## RbCl2 [I4/mmm], (100) face, 11.2 Å thick film
HISS results
computed electronic band gap: 4.09 eV

## Mg2CdZn2Se5 [Imm2], (100) face, 8.2 Å thick film
hybrid DFT (HSE06) results
computed electronic band gap: 3.04 eV

## CdHgSSe [P3m1]
hybrid DFT (HSE06) results
computed electronic band gap: 0.70 eV

## Pd2P [Cmc2_1]
BEEF-vdW results
computed electronic band gap: 0.00 eV

## W4Rh5Zn [P4/mmm], (101) face, 8.2 Å thick film
HSEsol results
computed electronic band gap: 0.00 eV

## MgRuGa2 [P21/c], (010) surface, 3.7 Å film
DFT (LDA) results
computed electronic band gap: 0.00 eV

## TiCu2, (10-10) surface slab, film thickness ~7 Å
hybrid DFT (HSE06) results
computed electronic band gap: 0.00 eV

## HfCo2Ni2Ga3 [P-4m2]
DFT (LDA) results
computed electronic band gap: 0.00 eV

## Ca4FeO5 [I4/m], (001) face, 9.4 Å thick film
HISS results
computed electronic band gap: 3.35 eV

## Mg5Rh6Bi [Cmmm], (010) surface, 19.8 Å film
hybrid DFT (HSE06) results
computed electronic band gap: 0.00 eV

## Ti2V2Mn [I4/mmm], (110) face, 8.5 Å thick film
optB86b-vdW results
computed electronic band gap: 0.00 eV

## Hf5Ru6Sn [Immm], (001) face, 6.8 Å thick film
hybrid DFT (HSE06) results
computed electronic band gap: 0.00 eV